Simulation summary

Cr2Ga3Si (space group C2) by r²SCAN => calculated bandgap 0.00 eV
Be2PN3 (space group Cmc21) by HSE => calculated bandgap 6.33 eV
Li4Hg2O3 (space group P4/mmm) by HSE => calculated bandgap 1.32 eV
Ca4SnBi4 (space group P-43n) by r²SCAN => calculated bandgap 0.13 eV
K2ReCl2F4 (space group C2/m) by r²SCAN => calculated bandgap 2.03 eV
β-Ga2Se3 by r2SCANh => calculated bandgap 2.21 eV; vs measured: band gap 1.98 eV (β, 300 K, electrical)
Zr2CO2 (space group P-3m1) by r2SCAN+rVV10 => calculated bandgap 0.00 eV
Zn2Co2FeO5 (space group C2) by r2SCAN+U => calculated bandgap 0.26 eV